Computed values

At the PBEsol on HSE06 geometries level, a zinc substitutional on gallium neighboring a zinc substitutional on gallium in wurtzite gallium(III) nitride (space group #186) (charge 0, spin 1, about Cs symmetry, nucleus: Ga with 4 N at 1.93 to 1.94 Å, 1.93 Å from the atom with the most spin) (remark: probably depends on the cell's size) shows a quadrupole coupling eQVzz/h of ⁶⁹Ga of 3.21 MHz and a net spin on the atom (in its Voronoi cell) of 0.003 electrons.